First-principles data

CrMoNi6 [Pmm2], 1 + 1 superlattice
functional: PBEsol
remark: doubtful: it includes the strain energy of another functional's geometry
enthalpy of formation: 0.0 eV per atom

BiSbSe2Te, two-dimensional (2D) nanosheet, two layers, parallel, Se over Se
functional: LDA
remark: doubtful
VBM depth below vacuum: 5.7 eV

Li4Cu2GeSb [P-4m2], 1 + 1 superlattice
functional: RPBE
density of states N(E) averaged over approximately E_F ± 0.4 eV: 0.201 states/eV per atom

KSnP [P63mc]
functional: r²SCAN
length of lattice vector a: 4.006 Å
unit-cell parameter c: 12.78 Å
mass density: 3.532 g/cm³
average nearest-neighbor distance ⟨d_NN⟩: 2.831 Å
mean K–neighbor distance (3 nearest neighbors): 3.223 Å

MnBi2Te4, two-dimensional (2D) nanosheet, two layers, parallel, Te over Bi
functional: PBE+D3(BJ)
VBM depth below vacuum: 4.5 eV

Th2Sn3Bi3 [R-3m], 1 + 1 superlattice
functional: r²SCAN
atomic volume: 29 Å^3/atom

TaNbAsP [Imm2], 3 + 3 superlattice
functional: RPBE
density of states N(E) averaged over approximately E_F ± 0.4 eV: 0.268 states/eV per atom

ScVAlAs [Pmn2_1]
functional: PBE
remark: doubtful: it includes the strain energy of another functional's geometry
enthalpy of formation: -0.4 eV per atom

Ge4SSeTe2 [Pm]
functional: LDA
atomic volume: 24 Å^3/atom

TiSnSi2Ge4 [P222_1], 2 + 2 superlattice
functional: PBE
enthalpy of formation: 0.2 eV per atom

Na6BiP [P-3m1], 2 + 2 superlattice
functional: PET-OMat-S (machine-learned potential)
enthalpy of formation: -0.3 eV per atom

ScSbTe3, two-dimensional (2D) nanosheet
functional: r²SCAN+D3(BJ)
enthalpy of formation: -0.7 eV per atom

Cs2SnBr3Cl3 [R-3m], 2 + 2 superlattice
functional: r²SCAN
conduction-band effective mass: 0.49 m₀

stannite-type Cu2MnSnS4
functional: PET-OMat-S (machine-learned potential)
enthalpy of formation: -0.4 eV per atom

WS2, sheet
functional: rev-vdW-DF2
calculated band gap E_g: 1.9 eV

WSeTe, two-dimensional (2D) nanosheet, two layers, parallel, Se over a hollow
functional: PBE+D3(BJ)
remark: doubtful
electron affinity: 3.2 eV

In2TeSe, two-dimensional (2D) nanosheet, two layers, turned 180°, Se over In
functional: PBE
remark: doubtful
VBM depth below vacuum: 5.1 eV

TiCrN2 [P4/mmm], 1 + 1 superlattice
functional: PBE
density of states N(E) averaged over approximately E_F ± 0.4 eV: 0.411 states/eV per atom
spin polarization P close to the Fermi level: 4.71 %
maximum site-projected spin moment: 2.356 Bohr magnetons

Tl2O, sheet, two layers, turned 180°, Tl over Tl
functional: r²SCAN
VBM depth below vacuum: 4.8 eV

Ga2SeS, two-dimensional (2D) nanosheet
functional: r²SCAN
remark: doubtful
VBM depth below vacuum: 6.5 eV

HfZrTi2Ge4 [Pmm2], 2 + 2 superlattice
functional: rev-vdW-DF2
density of states N(E) averaged over approximately E_F ± 0.4 eV: 0.529 states/eV per atom

InAl3P4 [Amm2]
functional: r²SCAN
directionally averaged hole effective mass (harmonic mean): 0.329 m₀

SnSSe, two-dimensional (2D) nanosheet, two layers, parallel, S over Se
functional: r²SCAN+D3(BJ)
remark: doubtful
electron affinity: 5.0 eV

FeCoPt2Pd2Ni2 [Pmmm], 1 + 1 superlattice
functional: MACE-MPA-0 (machine-learned potential)
bulk elastic modulus: 198 GPa